Ca1 Mg6 Sr2 (P6/mmm, #191); r2SCAN meta-GGA; reflectance trough wavelength 500 nm; R at the reflectance dip 61 %
C2H8CdCl2N4S2 (Pmn21); r²SCAN+rVV10; CBM effective mass 1.10 mₑ
Au2 Ca7 Pt2 (Imm2, #44); r2SCAN meta-GGA; interband ε2 at 0.5 eV 49; interband ε2 at 0.75 eV 35; interband ε2 at 1 eV 30; interband ε2 at 1.25 eV 27; interband ε2 at 1.5 eV 25; interband ε2 at 2 eV 10
La6AsS5 (C2/m); r²SCAN+rVV10; Fermi-level DOS projected onto La 5d orbitals (per eV per La atom) 0.69; Fermi-level DOS projected onto La 4f orbitals (per eV per La atom) 0.16; Fermi-level DOS projected onto As 4s orbitals (per eV per As atom) 0.001; Fermi-level DOS projected onto As 4p orbitals (per eV per As atom) 0.10; Fermi-level DOS projected onto S 3p orbitals (per eV per S atom) 0.055